* Pt₃Cu₅ [Cmmm], substitutional cadmium impurity at the copper site (site 1 of 3), 1 out of 20: r²SCAN energy of substitution -0.2 eV
* MgZn₆Te₇ [R3m], neutral zinc vacancy defect (site 6 of 6), cell size N_atoms = 42: HSE06 calculated E_gap (HOMO-LUMO) 0.000 eV
* KNaPdSe2 [Cmc21]: HSE06 (remark: doubtful: it includes the strain energy of another functional's geometry) formation energy from the elements -1.0 eV/atom
* Ta2VW3 [P4/mmm], neutral W vacancy (14-fold site), 24-atom cell: r²SCAN average displacement of first-nearest-neighbor atoms away from the defect site -0.009 Å, maximum host-atom displacement Δr_max 0.040 Å
* MgZn₆Se₇ [R3m], neutral hydrogen interstitial, cell size N_atoms = 42: PBEsol (remark: doubtful) net spin magnetization integrated over the cell 0.322 Bohr magnetons, highest spin moment of any atom 0.049 Bohr magnetons
* Sn₂GeS₃Se₃ [P3m1]: r²SCAN+D3(BJ) length of lattice vector a 3.666 Å, cell length c 18.18 Å
* Ge₂Si₃ [C2/c], (110) face, film thickness: 14.0 Å, termination: H: LDA electron affinity (EA) 3.8 eV
* SrRhAs [P6₃/mmc]: HSE06 (remark: doubtful: it includes the strain energy of another functional's geometry) formation energy from the elements -0.9 eV/atom